First-principles data

When Mg3WO6 (R-3) (temperature: 300, grain: 20, mass of: Mg, mass: 54.9) is calculated with Boltzmann equation in r2SCAN+U, with Mg's mass set to 54.9, the relative coherence contribution to the lattice thermal conductivity at 300 K (BTE, r2SCAN+U, mass of one element modified) is 20.80 %, the 4ph share of the total scattering rate of heat-carrying phonons at 300 K (r2SCAN+U phonon BTE, mass substitution on one element) is 8.0 %, the phonon MFP at 50% κ$_{L}$ accumulation at 300 K from the r2SCAN+U BTE with the atomic mass of one element modified is 28.7 nm, the a-axis lattice thermal conductivity at 300 K (BTE, r2SCAN+U, atomic mass of one element modified) is 3.30 W/m-K, the κ$_{lat}$,b(300 K) from r²SCAN+U BTE calculations with the mass of one atomic species changed is 3.30 W/m-K and the c-axis lattice thermal conductivity at 300 K from the Boltzmann transport equation in r2SCAN+U with the atomic mass of one element modified is 2.90 W/m-K.